Task: estimate the HSE06-D3(BJ)//r²SCAN+rVV10 result for the reaction O-H* + HfCp(NMe2)3 → O-Hf(C5H5)(NMe2)2* + HNMe2 (HfCp(NMe2)3 = (cyclopentadienyl)tris(dimethylamido)hafnium) at a full inhibitor layer of methanesulfonic acid (bound by MeSO3H + OH* → CH3SO3* + H2O; 4.2 per nm²) on a-HfO₂ (6.7 OH/nm²) (supercell area of 1.19 nm²) (remark: not checked against measurements; a higher saddle may lie on the way; an unconfirmed saddle; one patch of a glass that a learned potential made).
Answer: transition-state energy referenced to the reactants at infinite separation 1.91 eV, activation barrier from the adsorbed state 2.78 eV and change in transition-state energy on inhibition, inhibited minus uninhibited, most favourable site on each surface 3.66 eV

Task: estimate the HSE06-D3(BJ)//r²SCAN+rVV10 result for the reaction O-H* + MoCl5 → O-MoCl4* + HCl at a full inhibitor layer of benzotriazole (bound by benzotriazole + OH* → C6H4N3* + H2O; 2.1 per nm²), less one molecule per cell, on a-SiO₂ (4.1 OH/nm²) (supercell area of 1.45 nm²) (remark: not checked against measurements; one patch of a glass that a learned potential made; the reference layer relaxed to a lower form; the slab has a lower form).
Answer: transition-state energy referenced to the reactants at infinite separation -0.17 eV, activation barrier from the adsorbed state 0.84 eV, change in transition-state energy on inhibition, inhibited minus uninhibited, most favourable site on each surface 0.34 eV, final-state energy with products adsorbed, relative to reactants at infinite separation -0.30 eV and reaction energy including product desorption, relative to the separated reactants -0.09 eV

Q: What does optB88-vdW//r²SCAN+rVV10 give for the reaction MoO2(acac)2 → MoO(acac)2* + O* (MoO2(acac)2 = bis(acetylacetonato)dioxomolybdenum) at a full inhibitor layer of butanethiol (bound by BuSH → C4H9S* + ½ H2; 5.9 per nm²) on bare Mo(110) (1.54 nm² cell) (remark: not checked against measurements; from a constrained structure, not a true saddle)?
A: The transition-state energy referenced to the reactants at infinite separation is 4.76 eV, the activation barrier from the adsorbed state is 5.71 eV and the change in transition-state energy on inhibition, inhibited minus uninhibited, most favourable site on each surface is 10.42 eV.

Task: estimate the r²SCAN+rVV10 result for the reaction [C2H5O]* + HfCp(NMe2)3 → NMe2* + [C2H5O]Hf(C5H5)(NMe2)2 (HfCp(NMe2)3 = (cyclopentadienyl)tris(dimethylamido)hafnium) at a full inhibitor layer of ethanol (bound by EtOH → C2H5O* + ½ H2; 4.7 per nm²) on clean Cu(111) (supercell area of 1.48 nm²) (remark: not checked against measurements; an unconfirmed saddle).
Answer: transition-state energy referenced to the reactants at infinite separation 0.75 eV and activation barrier from the adsorbed state 1.32 eV

Task: estimate the rev-vdW-DF2//r²SCAN+rVV10 result for the reaction Hf(NMe2)4 → Hf(NMe2)3* + NMe2* (Hf(NMe2)4 = tetrakis(dimethylamido)hafnium) at a full inhibitor layer of N,N-dimethylaniline (bound by PhNMe2 → C8H10N* + ½ H2; 2.0 per nm²) on bare W(110) (1.48 nm² cell) (remark: not checked against measurements; from a constrained structure, not a true saddle).
Answer: transition-state energy referenced to the reactants at infinite separation 2.22 eV, activation barrier from the adsorbed state 2.99 eV and change in transition-state energy on inhibition, inhibited minus uninhibited, most favourable site on each surface 5.23 eV

Q: What does optB88-vdW//r²SCAN+rVV10 give for the reaction RuO4 → RuO3* + O* at a full inhibitor layer of pyridine (bound by pyridine → C5H4N* + ½ H2; 4.5 per nm²) on pristine (100) surface of TiN (supercell area of 1.78 nm²) (remark: not checked against measurements; from a constrained structure, not a true saddle; its electronic state is in doubt)?
A: The transition-state energy referenced to the reactants at infinite separation is -3.83 eV and the change in transition-state energy on inhibition, inhibited minus uninhibited, most favourable site on each surface is 2.23 eV.

Task: estimate the HSE06-D3(BJ)//r²SCAN+rVV10 result for the reaction Si-H* + Ru(tmm)(CO)3 → Si-Ru(CO)3(tmm·H)* (Ru(tmm)(CO)3 = tricarbonyl(trimethylenemethane)ruthenium) at a full inhibitor layer of butylphosphonic acid (bound by BuPO3H2 + H* → PC4H10O3* + H2; 5.1 per nm²) on Si(100)-(2×1), with one H on each dimer atom (1.18 nm² cell) (remark: not checked against measurements; a surface atom is drawn up, over an unknown barrier; from a constrained structure, not a true saddle; its electronic state is in doubt; other bonds change too).
Answer: transition-state energy referenced to the reactants at infinite separation 6.07 eV, activation barrier from the adsorbed state 6.49 eV and change in transition-state energy on inhibition, inhibited minus uninhibited, most favourable site on each surface 4.96 eV

Task: estimate the r²SCAN+rVV10 result for the reaction Ru(tmm)(CO)3 → Ru(tmm)(CO)2* + CO* (Ru(tmm)(CO)3 = tricarbonyl(trimethylenemethane)ruthenium) at a full inhibitor layer of pentanenitrile (bound by BuCN → C5H8N* + ½ H2; 2.5 per nm²) on clean Ru(0001) (supercell area of 1.57 nm²) (remark: not checked against measurements; from a constrained structure, not a true saddle; the inhibitors move aside, over an unknown barrier; the top may be a constrained point on the way into the layer).
Answer: transition-state energy referenced to the reactants at infinite separation 0.13 eV and change in transition-state energy on inhibition, inhibited minus uninhibited, most favourable site on each surface 4.06 eV